r2SCAN+rVV10 gives GaN(0001) with OH on three of every four top Ga atoms and H2O on the fourth, with adsorbed SiH2I2 (coverage 0.95 per nm², intact) (remark: the slab has an unscreened polarization field; the surface is metastable, as it has a lower form; at best metastable, as a reacted form is lower in r2SCAN+rVV10; a bond of the surface opens) a minimum Si-O distance between adsorbate Si and surface O of 1.79 Å, a d_min(H···I) for O-H···I hydrogen bonds donated by the surface of 2.54 Å, a largest change in I-Si bond length on adsorption of 0.348 Å and a largest change in Si-H bond length on adsorption of 0.009 Å.